Calculated properties

compound	system	theory	remark	result
Si diffusion along the Σ = 9 (114)[11̄0] symmetric tilt boundary in body-centered cubic W	-	GGA-PBEsol	the same calculation in r2SCAN missed its lab check; may depend on the cell's width	activation energy for diffusion along [221̄] (including any defect formation energy) 4.77 eV; minimum activation energy over directions, referenced to bulk diffusion -2.91 eV; activation energy in the easiest direction minus the bulk value, plus the segregation energy -4.47 eV
Mn diffusion along the Σ9 (114)[1-10] symmetric tilt grain boundary in fcc Cu	-	r2SCAN meta-GGA	this method missed its lab check	activation energy for diffusion along [11̄0] (including any defect formation energy) 1.57 eV; activation energy for diffusion along [221̄] (including any defect formation energy) 1.80 eV
F diffusion within the Σ5 symmetric tilt grain boundary with (310) boundary plane and [001] tilt axis in fcc Rh	-	RPBE	the same calculation in r2SCAN missed its lab check	activation energy for diffusion along [001] (including any defect formation energy) 1.40 eV; activation energy for diffusion along [13̄0] (including any defect formation energy) 0.93 eV; minimum activation energy over directions, referenced to bulk diffusion -1.39 eV; activation energy in the easiest direction minus the bulk value, plus the segregation energy -2.71 eV
grain-boundary diffusion of S along the (112̄2)[11̄00] symmetric tilt boundary of hcp Ru	-	r2SCAN meta-GGA	this method missed its lab check	activation energy for diffusion along [11̄00] (including any defect formation energy) 2.77 eV; activation energy for diffusion along [112̄3̄] (including any defect formation energy) 2.12 eV; minimum activation energy over directions, referenced to bulk diffusion -0.88 eV; activation energy in the easiest direction minus the bulk value, plus the segregation energy -1.76 eV
Y diffusion in bulk fcc Ir	-	GGA-PBEsol	the same calculation in r2SCAN missed its lab check	overall diffusion activation energy (migration plus any defect formation) 4.06 eV
B diffusion along the Σ11 (332)[1-10] symmetric tilt grain boundary in bcc Mo	-	RPBE	the same calculation in r2SCAN missed its lab check	activation energy for diffusion along [11̄0] (including any defect formation energy) 1.97 eV; activation energy for diffusion along [113̄] (including any defect formation energy) 0.83 eV; minimum activation energy over directions, referenced to bulk diffusion -0.37 eV; activation energy in the easiest direction minus the bulk value, plus the segregation energy -2.49 eV
Re diffusion along the Ru(0001)/Ti-terminated TiN(111) coincidence interface	16:13 lattice match, 13.9° rotation, strains of 0.3% and 0.3% in TiN	GGA-PBEsol	the same calculation in r2SCAN missed its lab check; an idealized interface	activation energy for diffusion along [21̄1̄0] (including any defect formation energy) 4.75 eV; activation energy for diffusion along [011̄0] (including any defect formation energy) 4.75 eV; minimum activation energy over directions, referenced to bulk diffusion -0.85 eV; activation energy in the easiest direction minus the bulk value, plus the segregation energy -0.91 eV